DFT results

- 4H-carborundum, As replacing Si adjacent to a vacant C site, on the hexagonal C and hexagonal Si sites, net moment 1 μB at charge +2 and 0 μB at charge +1: HSE06 + one-dimensional multiphonon theory (remark: other routes probably dominate; depends on where the coupling is taken; such values missed their lab check badly, and real capture can be far faster) σp (direct multiphonon, 300 K, q = +1) 2.1e-20 cm², σp (direct multiphonon, 150 K, q = +1) 2.5e-21 cm², σp (direct multiphonon, 450 K, q = +1) 6.5e-20 cm², Cp (300 K, direct multiphonon capture, defect charge q = +1 before capture) 1.9e-13 cm³/s, Ea of the hole-capture cross-section σp(T) around 300 K (initial charge state q = +1) 0.08 eV
- beta-trisilicon tetranitride, Cd replacing Si, spin-polarized, total moment 2 μB at charge state 0 and 1 μB at charge state -1: r²SCAN + one-dimensional multiphonon theory with HSE06 coupling (remark: the spin is unsure; from an extrapolated curve; near or past the s-wave limit, so it only shows fast capture; such values missed their lab check badly, and real capture can be far faster) σp (direct multiphonon, 300 K, q = -1) 4.8e-13 cm²
- monoclinic hafnium(IV) oxide, C replacing O, O site, CN = 3 (Hf), d_avg = 2.08 Å, M = 0 μB (q = +2), 1 μB (q = +1), metastable at q = +2: DD-r²SCAN + one-dimensional multiphonon theory with HSE06 coupling (remark: one charge is never the lowest (negative U); the spin is unsure; a lower electronic state was found; the host also self-traps holes; such values missed their lab check badly, and real capture can be far faster) σp (direct multiphonon, 300 K, q = +1) 2e-24 cm²
- wurtzite GaN (P63mc), Cr on Ga's site, net spin 2 μB at charge +1 and 3 μB at charge 0: HSE06 + one-dimensional multiphonon theory (remark: such values missed their lab check badly, and real capture can be far faster) σp (direct multiphonon, 300 K, q = 0) 6.4e-20 cm², σp (direct multiphonon, 150 K, q = 0) 3.2e-20 cm², σp (direct multiphonon, 450 K, q = 0) 2.1e-19 cm², Cp (300 K, direct multiphonon capture, defect charge q = 0 before capture) 6.4e-13 cm³/s, Ea of the hole-capture cross-section σp(T) around 300 K (initial charge state q = 0) 0.06 eV
- diamond cubic elemental silicon (Fd-3m, #227), B-vacancy complex, spin-polarized, total moment 1 μB at charge state 0 and 2 μB at charge state -1: r²SCAN + one-dimensional multiphonon theory with HSE06 coupling (remark: the spin is unsure; the carrier changes its orbital on the way; from an extrapolated curve; other routes probably dominate; such values missed their lab check badly, and real capture can be far faster) σp (direct multiphonon, 300 K, q = -1) 6.2e-18 cm²
- InGaZnO4 (P2/m), vacancy of Ga, with its cations ordered, net spin 1 μB at charge -2 and 0 μB at charge -3: HISS + one-dimensional multiphonon theory with HSE06 coupling (remark: one charge is never the lowest (negative U); the same atoms are lower as another defect; other routes probably dominate; such values missed their lab check badly, and real capture can be far faster) direct multiphonon electron capture cross-section at room temperature, charge state -2 3.2e-20 cm²
- low quartz (silicon(IV) oxide), Be replacing Si, spin-polarized, total moment 0 μB at charge state 0 and 1 μB at charge state -1: HISS + one-dimensional multiphonon theory with HSE06 coupling (remark: the spin is unsure; a lower electronic state was found; one vibration describes it poorly; from an extrapolated curve; such values missed their lab check badly, and real capture can be far faster) direct multiphonon electron capture cross-section at room temperature, charge state 0 4.6e-18 cm²
- β-Ga2O3 (C2/m), Ni on Ga's site, on the Ga site with 6 O neighbours at a mean 2.00 Å, net spin 1 μB at charge 0 and 2 μB at charge -1: r²SCAN + one-dimensional multiphonon theory with HSE06 coupling (remark: the host also self-traps holes; from an extrapolated curve; other routes probably dominate; such values missed their lab check badly, and real capture can be far faster) σp (direct multiphonon, 300 K, q = -1) 9.7e-15 cm²
- wurtzite AlN (P63mc), vacancy of N, net spin 0 μB at charge +3 and 1 μB at charge +2: HSE06 + one-dimensional multiphonon theory (remark: the repulsion is overstated; such values missed their lab check badly, and real capture can be far faster) σp (direct multiphonon, 300 K, q = +2) 8.3e-23 cm², σp (direct multiphonon, 150 K, q = +2) 2e-24 cm², σp (direct multiphonon, 450 K, q = +2) 4.5e-22 cm², Cp (300 K, direct multiphonon capture, defect charge q = +2 before capture) 7.7e-16 cm³/s, Ea of the hole-capture cross-section σp(T) around 300 K (initial charge state q = +2) 0.12 eV
- HfZrO4 (Pc), Pt on Hf's site, net spin 0 μB at charge -2 and 1 μB at charge -3, in a metastable form at charge -2: HSE06 + one-dimensional multiphonon theory (remark: it has rearranged away from the named sites; one charge is never the lowest (negative U); other routes probably dominate; such values missed their lab check badly, and real capture can be far faster) direct multiphonon electron capture cross-section at room temperature, charge state -2 1.3e-19 cm², direct multiphonon electron capture cross-section at 150 K, charge state -2 1.3e-20 cm², direct multiphonon electron capture cross-section at 450 K, charge state -2 3.6e-19 cm², electron capture coefficient Cn at room temperature by direct multiphonon capture, initial charge state -2 1.2e-12 cm³/s, activation energy of the electron capture cross-section near 300 K, charge state -2 0.07 eV
- alpha-Al2O3 (R-3c), Ir on Al's site, net spin 1 μB at charge -3 and 0 μB at charge -4: HISS + one-dimensional multiphonon theory with HSE06 coupling (remark: one charge is never the lowest (negative U); an unsure charge correction; one vibration describes it poorly; the repulsion is overstated; such values missed their lab check badly, and real capture can be far faster) direct multiphonon electron capture cross-section at room temperature, charge state -3 5.4e-19 cm²